When the (11-20) surface of AuCuSn2 in P-3m1 (8.6 Å film) is calculated with GGA-PBE, the mean density of states in a window of roughly ±0.2 eV centred on EF is 0.447 states/eV per atom.

We ran GGA-PBEsol on rhombohedral PdNi (112̄0) in R3̄m (film 8.1 angstroms in thickness) and found that its mean density of states in a window of roughly ±0.2 eV centred on EF is 1.769 states/eV per atom, its degree of spin polarisation around EF is -72.71 % and its maximum spin magnetic moment on a single atom is 0.917 μ_B.

When L10 AuAg (110) (film 8.2 angstroms in thickness) is calculated with GGA-PBE, the mean density of states in a window of roughly ±0.2 eV centred on EF is 0.336 states/eV per atom.

We ran GGA-PBEsol on orthorhombic CoNiSi₂ (010) in Pmc2₁ (film 5.8 angstroms in thickness) and found that its mean density of states in a window of roughly ±0.2 eV centred on EF is 0.747 states/eV per atom.

When tetragonal MnCoCuAl in P4mm is calculated with GGA-PBEsol (remark: not the ground state), the mean density of states in a window of roughly ±0.2 eV centred on EF is 0.482 states/eV per atom, the ⟨vF⟩ is 4.374 10⁵ m/s, the degree of spin polarisation around EF is -3.88 % and the maximum spin magnetic moment on a single atom is 3.349 μ_B.

We ran RPBE on a thin film exposing the (010) face of CoB (approximately 11 Å thick, with C on the outermost B sites) and found that its mean density of states in a window of roughly ±0.2 eV centred on EF is 0.619 states/eV per atom, its degree of spin polarisation around EF is -9.20 % and its maximum spin magnetic moment on a single atom is 0.349 μ_B.

We ran r²SCAN on rhombohedral CSi₃ in R3m and found that its mean density of states in a window of roughly ±0.2 eV centred on EF is 0.200 states/eV per atom and its ⟨vF⟩ is 8.140 10⁵ m/s.

We ran GGA-PBE on monoclinic Pd₇Ga₃ (010) in C2/m (film 4.1 angstroms in thickness) and found that its mean density of states in a window of roughly ±0.2 eV centred on EF is 0.471 states/eV per atom.

We ran PBE+D3 on rhombohedral GeSi₅C₂ (112̄0) in R3m (film 8.2 angstroms in thickness) and found that its mean density of states in a window of roughly ±0.2 eV centred on EF is 0.157 states/eV per atom.

We ran GGA-PBEsol on the (10-10) surface of ZrTa2C3 in P-3m1 (11.0 Å film) and found that its mean density of states in a window of roughly ±0.2 eV centred on EF is 0.286 states/eV per atom.

When anti-CdI2-type Ta₂C (101̄0) (film 5.4 angstroms in thickness) is calculated with GGA-PBEsol, the mean density of states in a window of roughly ±0.2 eV centred on EF is 0.928 states/eV per atom.

When orthorhombic TiAlAs (010) in Fdd2 (film 6.7 angstroms in thickness) is calculated with r2SCAN+rVV10, the mean density of states in a window of roughly ±0.2 eV centred on EF is 0.812 states/eV per atom.

We ran LDA (VWN) on a thin film exposing the (010) face of TaWSi₄ (film thickness ca. 8 Å, Miller indices {001} in the underlying tetragonal lattice, As substitution at the outermost Si positions) (remark: doubtful) and found that its mean density of states in a window of roughly ±0.2 eV centred on EF is 0.450 states/eV per atom.

When orthorhombic TiNbMo₂ (010) in Imm2 (film 4.4 angstroms in thickness) is calculated with GGA-PBE, the mean density of states in a window of roughly ±0.2 eV centred on EF is 1.291 states/eV per atom.

We ran r²SCAN on the (010) surface of TiSi in Cmmm (4.2 Å film) and found that its mean density of states in a window of roughly ±0.2 eV centred on EF is 0.370 states/eV per atom.

We ran optB88-vdW on trigonal TiTaC in P3m1 and found that its mean density of states in a window of roughly ±0.2 eV centred on EF is 0.958 states/eV per atom and its ⟨vF⟩ is 2.679 10⁵ m/s.

We ran GGA-PBEsol on the (100) surface of TaWMo in Fmm2 (4.8 Å film) and found that its mean density of states in a window of roughly ±0.2 eV centred on EF is 1.396 states/eV per atom.

We ran r2SCAN+rVV10 on ThNiIn in P-62m and found that its mean density of states in a window of roughly ±0.2 eV centred on EF is 0.509 states/eV per atom.

When Ru2FeSi in Fm-3m is calculated with r²SCAN, the mean density of states in a window of roughly ±0.2 eV centred on EF is 0.467 states/eV per atom, the ⟨vF⟩ is 4.100 10⁵ m/s, the degree of spin polarisation around EF is 72.82 % and the maximum spin magnetic moment on a single atom is 3.205 μ_B. Experiment gives Ru2FeSi (Fm-3m) an ordered moment of 3.7 μB (Heusler, L21/B2, for Fe, 4.2 K).

When cubic TiCo (110) in Pm3̄m (film 4.1 angstroms in thickness) is calculated with r²SCAN (remark: doubtful), the mean density of states in a window of roughly ±0.2 eV centred on EF is 0.721 states/eV per atom, the degree of spin polarisation around EF is 17.33 % and the maximum spin magnetic moment on a single atom is 0.877 μ_B.

We ran LDA (VWN) on 1T-NbS₂ and found that its mean density of states in a window of roughly ±0.2 eV centred on EF is 0.542 states/eV per atom and its ⟨vF⟩ is 4.868 10⁵ m/s.

When the (001) surface of HfZr2N3 in Immm (19.3 Å film) is calculated with vdW-DF-cx, the mean density of states in a window of roughly ±0.2 eV centred on EF is 0.367 states/eV per atom.

We ran GGA-PBE on rock-salt LuSe (110) in Fm3̄m (film 11.9 angstroms in thickness) and found that its mean density of states in a window of roughly ±0.2 eV centred on EF is 0.539 states/eV per atom.

We ran GGA-PBEsol on orthorhombic Ru₃Ni (110) in Pmmm (film 8.6 angstroms in thickness) and found that its mean density of states in a window of roughly ±0.2 eV centred on EF is 1.304 states/eV per atom.